Y3In5 [Cmmm] by DFT (PBEsol) -> mean atomic volume 24.7 Å³/atom
IrCo4Ni3 [P3m1] by DFT (PBEsol) -> calculated energy band gap 0.00 eV
TiS2 [R-3m], at 2 GPa by r2SCAN+D3(BJ) (remark: doubtful: the gap is so narrow that the bands may be crossed or inverted) -> calculated energy band gap 0.03 eV; vs measured: TiS2 (C6 (CdI2 type), P-3m1) at ambient pressure: optical gap 0.7 eV (298 K, near-stoichiometric, slightly Ti-rich)
ordered Al<sub>0.5</sub>Ga<sub>0.5</sub>N [P3m1, #156], P = 3 GPa by mBJ -> calculated energy band gap 4.08 eV
Ag<sub>2</sub>BaO<sub>3</sub>SeSi [Cmm2, #35], (100) plane strained biaxially by -1% by DFT (PBEsol) -> ΔE vs. the undeformed cell 0.969 meV atom⁻¹, half-trace of the in-plane stress tensor (compression negative) -0.897 GPa
HfV2Te4 [Cm] by r2SCAN meta-GGA -> magnetic moment 0.00 μB per atom
C<sub>2</sub>H<sub>4</sub>As<sub>4</sub> [Cc, #9] by rVV10 -> electron band mass 0.74 mₑ
Ge<sub>4</sub>Nb<sub>4</sub>TaTi [P4/m, #83], +2.25% biaxial strain in (110), no Poisson relaxation by r2SCAN meta-GGA -> nearest-neighbor distance averaged over all atoms 2.632 Å, minimum first-shell distance around Ti 2.630 Å, maximum distance from Ti to its first-shell neighbors 2.671 Å
CoFeNi<sub>5</sub>Pt [Pmm2, #25] by DFT (PBEsol) -> magnetic moment 1.01 μB per atom
Ba<sub>4</sub>BiITe<sub>2</sub> [I4/mmm, #139] by r2SCAN meta-GGA -> K<sub>0</sub> 27 GPa
AgIn<sub>2</sub>LiTe<sub>4</sub> [Aem2, #39] by HSE06 hybrid DFT -> calculated energy band gap 0.77 eV
ordered Ba<sub>1.5</sub>Sr<sub>0.5</sub>GeO<sub>3</sub> [P-3m1, #164], (10-10) plane strained biaxially by +1% by rSCAN (remark: doubtful) -> electron band mass 0.96 mₑ
C<sub>10</sub>H<sub>12</sub>O<sub>8</sub> [P-1, #2], P = 4.5 GPa by rVV10 (remark: without LO-TO splitting) -> maximum zone-center phonon frequency (no LO-TO splitting) 3165 cm-1
Pd<sub>8</sub>W [I4/mmm, #139], in the unit cell of WRu<sub>8</sub> by mTASK -> DOS within ~0.2 eV of E<sub>F</sub> 0.605 states/eV per atom
CTe2 [Pbcn] by rVV10 (remark: doubtful) -> electron band mass 0.60 mₑ
Ti3Mo5 [P4/mmm] by HSE03 -> mean atomic volume 15.5 Å³/atom
PuSb [P4/mmm, #123] by DFT-LDA -> DOS within ~0.2 eV of E<sub>F</sub> 2.589 states/eV per atom, average Fermi velocity 1.255 10⁵ m/s, spin polarization around the Fermi energy 80.27 %, highest spin magnetic moment among all atomic sites 5.339 μ_B, ΔE (vs. Pm-3m phase) -34.62 meV atom⁻¹; vs measured: PuSb (Fm-3m): ordered moment 0.63 μB (for Pu)
BaOSnSr<sub>2</sub> [P4/mmm, #123] by MACE-MPA-0+D3(BJ) (machine-learned potential) -> mean atomic volume 28.7 Å³/atom
As<sub>2</sub>AuSrZn [I-4m2, #119] by MS2 (remark: doubtful: it includes the strain energy of another functional's geometry) -> formation enthalpy -0.52 eV/atom
Cd<sub>5</sub>MgSeTe<sub>5</sub> [P3m1, #156], in the unit cell of MgZn<sub>5</sub>SeTe<sub>5</sub> by HSE06 hybrid DFT -> calculated energy band gap 1.94 eV
CsF<sub>6</sub>Rb<sub>2</sub>Y [Fm-3m, #225] by HSE06 hybrid DFT -> density 3.453 g/cm³, nearest-neighbor distance averaged over all atoms 2.496 Å, a-axis lattice constant 9.915 Å, ⟨d⟩ from the Cs site to its 6 NNs 2.797 Å
AgBi<sub>4</sub>Cu<sub>2</sub> [R-3m, #166] by HISS -> DOS within ~0.2 eV of E<sub>F</sub> 0.382 states/eV per atom
chalcopyrite-type CuN<sub>2</sub>P, (001) plane strained biaxially by +1.2% by DFT (PBEsol) -> calculated minimum direct band gap 1.961 eV
Fe<sub>2</sub>Sb<sub>3</sub> [R-3c, #167], (0001) plane strained biaxially by -0.75% by r2SCAN+rVV10 (remark: doubtful) -> M<sub>orb</sub> for the most magnetic atomic species 0.098 μ_B, ΔE vs. the undeformed cell 0.720 meV atom⁻¹, half-trace of the in-plane stress tensor (compression negative) -0.803 GPa
CrPd<sub>5</sub>Te [P4/mmm, #123], P = 4 GPa by r2SCAN meta-GGA -> volumetric change -2.581 %
C<sub>6</sub>H<sub>3</sub>Cl<sub>3</sub> [C2/c, #15], P = 3 GPa by rVV10 -> calculated energy band gap 3.03 eV
AlPo<sub>2</sub>Tl [I4/mcm, #140], (001) plane strained biaxially by +1.5% by HSE06 hybrid DFT -> strong optical absorption onset E<sub>onset</sub> at 10 μm⁻¹ 1.938 eV, R at 589 nm 37.39 %, index of refraction at 589 nm 4.006, optical extinction coefficient at a wavelength of 589 nm 0.731, index of refraction at 193 nm 1.413, optical extinction coefficient at a wavelength of 193 nm 2.260
WCu7 [I4/mmm] by MACE-MPA-0 (machine-learned potential) -> arithmetic mean of the Voigt and Reuss shear moduli 35.76 GPa, Young's modulus (Voigt–Reuss–Hill average) 99.89 GPa, C<sub>11</sub> 275.5 GPa, C<sub>12</sub> 44.32 GPa, C<sub>13</sub> 157.8 GPa, C<sub>33</sub> 187.9 GPa
Cu<sub>2</sub>Ni [Cmcm, #63] by r2SCAN-L -> DOS within ~0.2 eV of E<sub>F</sub> 0.496 states/eV per atom
C<sub>16</sub>H<sub>48</sub>Ge<sub>4</sub>Ga<sub>2</sub>P<sub>2</sub> [P-1, #2] by r2SCAN+rVV10 -> mean atomic volume 9.8 Å³/atom
Zr3MoC4 [R-3m] by PET-MAD-S 1.6 (machine-learned potential) -> C<sub>44</sub> 180.2 GPa, Poisson's ratio (Voigt–Reuss–Hill average) 0.223, speed of sound (longitudinal, polycrystalline) 7.856 km s⁻¹, polycrystalline transverse sound velocity 4.689 km s⁻¹, Θ<sub>D</sub> (elastic) 669.7 K
C<sub>4</sub>Zr<sub>5</sub> [R-3m, #166] by rev-vdW-DF2 -> DOS within ~0.2 eV of E<sub>F</sub> 0.429 states/eV per atom